Calculations on AlVO4 (#35) (NM calculation) with r²SCAN+rVV10 yield a mass density of 4.21 g/cc and an atomization energy per atom of 6.21 eV atom⁻¹.